[r2SCAN meta-GGA] ZnTe:Na (F-43m, N_Na = 5.6×10²⁰ cm⁻³, 3.12% of Zn sites), periodic dopants (q = 0), undoped r2SCAN+rVV10 cell (remark: not checked against measurements): average linear lattice strain if the cell were allowed to relax = 0.273 %, relative change in lattice parameter per unit dopant concentration = 4.91 Å^3, calculated energy gap change attributable purely to doping-induced lattice strain = -0.042 eV
[r²SCAN+rVV10] layered hexagonal (held flat) GaN with Ca on 8.33% of the cation sites and Hf on 8.33% of the cation sites, clamped to the wurtzite phase's (0001) plane at +2% biaxial strain, one quasi-random Ga40Ca4Hf4N48 cell (remark: not checked against measurements): a = 3.328 Å, lattice parameter c = 4.819 Å
[DFT-LDA] CuInP2S6-type monolayer of CuGaP2S6 in its polar form, dipole up, D/ε0 applied along the layer normal, positive up, atoms held in place (remark: not checked against measurements): area-normalized OOP electronic polarizability over ε_0 (slope of the potential step ΔV vs. applied field) = 5.12 Å
[r²SCAN ΔSCF] amorphous In-Zn oxide (In:Zn = 2:1), metal with a share of the trapped electrons at an O vacancy (charge 0) (remark: not checked against measurements; a learned potential made the glass; some sites may ionize in a larger cell; some sites aren't minima in HSE06; some sites include a lasting rearrangement of the glass): ΔEB(In 3d) relative to the In average in the defect-free film (mean of the 3 sites coordinated to 5 O) = -0.39 eV
[ωB97X-D3(BJ)] gas-phase protolysis Cu(dmap)2 + HCOOH → Cu(HCOO)(dmap) + Hdmap, Hdmap: 1-dimethylamino-2-propanol, dmap: 1-dimethylamino-2-propoxide: ΔrS(298 K, 1 bar) = 42.0 J/(mol K), reaction zero-point energy change ΔE_ZPE = -0.8 kJ/mol
[r²SCAN ΔSCF on r²SCAN+rVV10 geometries] adsorbate-free Al (111) facet, Hf atom (bonded to 4 N, and to 2 Al of the surface) of intact adsorbed Hf(NEtMe)4, θ = 0.69 nm⁻² (remark: its lab check passed, but had no case like this; its calibration, in a metal, may not carry over; less sure for a transition metal in a compound): Hf 4f7/2 core-level binding energy relative to EF (calibrated against one experimental peak) = 15.92 eV
[DLPNO-CCSD(T)/CBS//B3LYP-D4 plus ωB97M-V/SMD solvation] H3O⁺-promoted hydrolysis of the Si–N bond of the Si3N4 model cluster Si(NHSiH3)2(OH)-NHSiH3 in water, 3 additional explicit waters, etchant concentration 1 mol/L, associative mechanism, alternative to the lowest-energy path located (remark: this method missed its lab check; ωB97M-V's Si-N barriers are far below those from measured etch rates): ΔG‡(25 °C, largest rise from reactants or any earlier minimum) = 51.2 kJ/mol
[r2SCAN meta-GGA] interfacial Mn replacing Al in the CSL-matched Al3Sc/3C-SiC (111)/(111) interface with Si-terminated 3C-SiC, areal solute density 1/1.16 nm⁻², commensurate 4:13 surface cells, θ = 13.9°, ε(SiC) = 4.1%, 4.1% (remark: not checked against measurements; an idealized interface, with no sites tried inside the SiC): minimum segregation energy over all sites, relative to a substitutional site in bulk Al3Sc (negative if bound) = -0.38 eV
[DFT (PBEsol)] wurtzite GaN co-doped with Mg (16.7% of cation sites) and Zr (16.7% of cation sites), (0001) film, +2% biaxial strain, Ga32Mg8Zr8N48 SQS cell, homogeneous polarization switching via the h-BN-like structure (remark: the same calculation in r2SCAN+rVV10 missed its lab check; real films switch at far lower fields): theoretical intrinsic coercivity from the steepest slope of the polarization-reversal path, forward = 19.3 MV/cm, homogeneous-switching coercive field from the path's steepest slope, backward = 19.3 MV/cm
[rev-vdW-DF2] W_6 on hydroxylated m-HfO2(-111) (2.3 terminal and 2.3 bridging OH groups per nm²), without surface reaction (remark: the same calculation in r2SCAN+rVV10 missed its lab check; rests on an intact structure that is metastable against reacting with the surface; a lower structure may have been missed; the program warned about an electronic state; the flat form isn't level): heaped or upright form energy, taken relative to the flat-lying form = -2.79 eV
[RPBE//rev-vdW-DF2] Cu(cyclo[CCHCHCHCH])(P(CH3)3) adsorbed on Al/Cu-terminated θ-CuAl2(101) (remark: the same calculation in rev-vdW-DF2 missed its lab check): ΔEf [Cu(s), CH4(g), PH3(g), H2(g) reference] = 8.26 eV
[RPBE on r²SCAN geometries] VN (#187), vacancy-mediated Cd diffusion, substitutional on the V site, paired with a V vacancy, chemical potentials limited by the elemental phases or spontaneous vacancy formation, competing compounds neglected (remark: the same calculation in r2SCAN missed its lab check; a structure wasn't relaxed in its final electronic state; diffusion in real samples may be far faster): activation energy of diffusion with equilibrium vacancies, V-rich = 5.93 eV, activation energy of diffusion with equilibrium vacancies, N-rich = 3.98 eV
[rev-vdW-DF2] Ir(C2H4)2Cp adsorbed on Ir(111) precovered with 1.2 (Cp) per nm², surface cell area 1.61 nm²: net Bader charge of the adsorbate = 0.01 e, adsorption-induced work function shift Δφ = -0.22 eV, ω_max of the adsorbate (harmonic) = 3156 cm^-1
[RPBE//r²SCAN+rVV10] (0001) surface of fluorinated α-Al2O3, 15.3 F atoms/nm², ligand transfer F* + SiCl4 → Cl* + SiFCl3, which hands Cl to a top Al atom (originally bonded to 3 O and 3 F; already with 2 Cl in place of as many F), 1.37 nm² surface cell (remark: r2SCAN+rVV10 missed its lab check on barriers; a higher saddle may lie on the way; a lower path may exist; a surface atom is also pulled from its site): intrinsic activation energy (relative to the adsorbed reactant) = 2.03 eV, ΔETS (relative to the separated reactants) = 2.23 eV, Ea,rev (from the adsorbed products) = 0.91 eV, overall energy barrier, desorption included (largest energy rise from any state to any later state) = 2.23 eV
[rev-vdW-DF2] Ru(0001) (clean surface), ordered monolayer of the carboxylic acid C7HF5O2 (R-COOH → RCOO* + ½ H2, R = pentafluorophenyl) (remark: not checked against measurements; a small difference, which magnifies errors): ΔE per added molecule (2.65 → 3.17 molecules/nm², ΔE < 0 favorable) = -2.3 eV, ΔE per added molecule (3.17 → 3.97 molecules/nm², ΔE < 0 favorable) = -2.1 eV
[r²SCAN+rVV10] MeOH adsorbed on fluorinated hexagonal La2O3(0001), with 15.0 F per nm², undissociated, 0.83 molecules/nm² (remark: one of several forms of this termination; the surface is metastable, as it has a lower form; a bond of the surface opens): d_min(O_ads-La_surf) = 2.67 Å, minimum H-bond length, adsorbate O-H···F (H···acceptor distance) = 1.71 Å, largest change in O–H bond distance upon adsorption = 0.028 Å, largest change in C–O bond distance upon adsorption = 0.026 Å, largest change in C–H bond distance upon adsorption = -0.005 Å
[r2SCAN meta-GGA] m-phase ZrO2 (P21/c) with a tin content of 6.25% of all cations, polar-phase (111) in-plane lattice, ε∥ = 0%, this phase in its lowest-energy epitaxial orientation, single quasirandom Zr30Sn2O64 supercell (remark: not checked against measurements; the monoclinic phase is strongly distorted): tr(ε^S)/3 (static, relative) = 26.4, εzz(0) at fixed strain, z along the film normal, long axis ≈55° and twofold axis ≈55° from z, z within its acute angle = 22.4, one third of the trace of the optical dielectric tensor = 4.81, lowest principal static κ at fixed strain = 16.9, intermediate principal static κ at fixed strain = 24.8, largest principal low-frequency dielectric constant, clamped (fixed strain) = 37.6
[ωB97M-V//r²SCAN+rVV10] Ge(100)-(2×1), with one H on each dimer atom, reaction Ge-H* + SiH2(NEt2)2 → Ge-SiH2(NEt2)* + HNEt2 (ligand exchange on a hydrogen-ended surface), 1.28 nm² cell (remark: not checked against measurements): adsorption energy of the reactant before it reacts (negative values mean binding) = -0.76 eV, reaction energy from separated reactants to separated products = -0.07 eV, reaction energy excluding product desorption (separated reactants to adsorbed products) = -0.40 eV, desorption energy E_des (gaseous product) = 0.33 eV
[r2SCAN meta-GGA] rutile TiO2, substitutional Au on the Ti site (AuTi), defect charge of -3 (remark: such values missed their lab check): initial-state O 1s core-level binding-energy shift relative to the perfect crystal, averaged over 2 atoms 2.1 Å from the defect center = 0.38 eV, initial-state O 1s core-level binding-energy shift relative to the perfect crystal, averaged over 4 atoms 2.3 Å from the defect center = -0.07 eV, initial-state O 1s core-level binding-energy shift relative to the perfect crystal, averaged over 4 atoms 3.5 Å from the defect center = 0.02 eV
[LAK on r²SCAN geometries] amorphous In-Ga-Zn-O (In:Ga:Zn = 2:1:2), Zn atom (bonded to 5 O; 3.25 Å from the defect) at an O vacancy holding two H (charge 0; as two H on metals; the missing O was bonded to 3 In and 1 Zn; nearest metals In at 2.0 Å, Zn at 2.1 Å, In at 2.2 Å, In at 2.3 Å and Zn at 3.6 Å) (remark: such values missed their lab check; a learned potential made the glass; the sign means little, as η is near 1): nuclear quadrupole coupling constant C_Q of ⁶⁷Zn = -16.4 MHz
[PBEsol on r²SCAN+rVV10 geometries] ferroelectric o-phase (Pca21) Hf0.5Zr0.5O2 (001) layer between two grounded Ti-terminated TiN (111) contacts, 8 cation planes thick, ordered alloy, rock-salt TiN strained to fit the film, abrupt single-domain model, polarization counted from cubic fluorite, with La in place of all the outermost cations and 1/2 O removed for each outermost cation at its top interface, polarized toward the top interface (remark: not checked against measurements; sensitive to spin; the reference film became distorted at an interface): top-contact Schottky barrier for electrons minus that of the stoichiometric contact = 0.54 eV
[r2SCAN meta-GGA] amorphous In-Ga-Zn-O (In:Ga:Zn = 2:1:1), In atom (neighbours O at 2.07, 2.11, 2.11, 2.18 and 2.31 Å; nearest metal In at 3.27 Å; 2.18 Å from the defect) at an O vacancy (charge +2; the missing O was bonded to 3 In and 1 Zn; nearest metals In at 2.2 Å, In at 2.4 Å, In at 2.4 Å, Zn at 2.9 Å and Ga at 3.5 Å) (remark: such values missed their lab check, which had only other elements; a learned potential made the glass; includes a lasting rearrangement of the glass): ¹¹⁵In quadrupole coupling C_Q (eQV_zz/h) = -271 MHz, quadrupole asymmetry parameter η = 0.75
[RPBE at r²SCAN's lattice] wurtzite GaN (P63mc), B on Ga's site next to a vacancy of N, charge +1, C3v symmetry: average distance between the defect B atom and 3 neighboring N atoms = 1.524 Å
[r²SCAN+rVV10] low-cristobalite SiO2(101) (single-silanol coverage: 4.9 nm⁻²), band of the bend of CH bonded to two C and Hf (mixed with the C-C stretch of CH bonded to two C and Hf; the highest in wavenumber of 6 such; 4 modes per cell) at the reacting site before the step O-Hf(C5H5)2Cl* + H2O → O-Hf(C5H5)2(OH)* + HCl (earlier: HfCp2Cl2 binds at O-H and loses Cl as HCl), cell area 1.6 nm² (remark: such values missed their lab check in r2SCAN+rVV10): harmonic wavenumber of the lowest mode in the band = 1461 cm^-1, harmonic vibrational frequency of the band's highest mode = 1477 cm^-1